Simulation summary

1. ordered Rb0.5K2.5P (space group P3m1, #156), (0001)-plane biaxial strain: -0.75%: HSE06 (remark: without LO-TO splitting) maximum zone-center phonon frequency (no LO-TO splitting) 171 1/cm
2. HfNbSe8Zr2 (space group C2/m, #12), (100)-plane biaxial strain: -1%: r²SCAN+rVV10 average volume per atom 24 Å^3/atom
3. ordered Ga0.75Al0.25P0.25As0.75 (space group Pmm2, #25), (001)-plane biaxial strain: +1.5%: GFN1-xTB (tight binding) total energy per atom referenced to zero strain 2.654 meV atom⁻¹, average of the two in-plane principal stresses (tension taken as positive) 1.220 GPa
4. CaLi2Rb2Se4Zn (space group C222, #21): PBEsol lowest zone-centre optic mode frequency (negative when imaginary) 44.74 1/cm, mean electronic dielectric constant ε∞ 4.536, mean long-wavelength refractive index 2.130
5. AlGaLaY (space group Amm2, #38): PBEsol computed VBM–CBM gap 0.0 eV
6. AuPtSi2Sr (space group I-4m2, #119): HSE06 C33 167.9 GPa, C44 61.52 GPa, ν (Hill average) 0.303, polycrystalline longitudinal sound velocity 4.228 km/s, transverse sound velocity vt of the polycrystalline aggregate 2.249 km/s, θD from the mean sound velocity 280.0 K
7. Cd2GeO4 (space group C2/m, #12): HSE06 computed Eg^dir 2.038 eV
8. Na6S2Se (space group I4/mmm): PET-OMat-S (machine-learned potential) C44 14.04 GPa, ν (Hill average) 0.248, polycrystalline longitudinal sound velocity 4.545 km/s, transverse sound velocity vt of the polycrystalline aggregate 2.632 km/s, θD from the mean sound velocity 298.8 K
9. Cs2F4KTl (space group Cm, #8): PBEsol polycrystalline longitudinal sound velocity 2.329 km/s, transverse sound velocity vt of the polycrystalline aggregate 1.151 km/s, θD from the mean sound velocity 133.0 K
10. AlHfNiRu (space group F-43m, #216): LDA lowest zone-centre optic mode frequency (negative when imaginary) 191.8 1/cm
11. Al3AsBi3Ga (space group P3m1, #156): r2SCAN lowest zone-centre optic mode frequency (negative when imaginary) 30.96 1/cm
12. Sr2SnPbO6 (space group Cm): SevenNet-l3i5+D3(BJ) (machine-learned potential) average volume per atom 16 Å^3/atom